| formula | symmetry | case | theory | remark | result |
|---|---|---|---|---|---|
| clean Mo(110) surface | - | reaction Mo(PhEt)2 → Mo(PhEt)* + PhEt* (Mo(PhEt)2 = bis(ethylbenzene)molybdenum), surface cell area 1.12 nm², p = 10 Pa | transition-state theory on optB88-vdW//r²SCAN+rVV10 | r2SCAN+rVV10 missed its lab check on sticking probabilities; a higher saddle may lie on the way; crowded by its periodic images; the adsorbed molecule has a nearly broken bond; the saddle may be that of another motion; with estimated vibrations | log10 of the rate constant of the reaction from the adsorbed state in s⁻¹ (250 °C) 10.9 |
| diamond cubic Si | Fd-3m | B on Si's site next to interstitial Fe, charge +1, spin 2, about Cs symmetry, nucleus: Si with 4 Si at 2.37 to 2.45 Å and 1 Fe at 2.49 Å, 2.49 Å from the atom with the most spin | PBEsol on HSE06 geometries | the isotropic part lacks core polarization | isotropic ²⁹Si hyperfine coupling a -2.79 MHz; axial ²⁹Si hyperfine coupling b (A∥ = a + 2b) -1.38 MHz |